Crystal  Functional  Remark  ΔHTS (298 K, singlet, step 2 of 2, vs. separated reactants) [kJ mol⁻¹]
the gas-phase ligand exchange GaH(CH3)2 + AlH3 → GaH2(CH3) + AlH2(CH3)  CCSD(T)//ωB97X-D3(BJ)  not checked against measurements; its basis overbinds saddles with such heavy atoms, so the barrier is probably too low  -51.1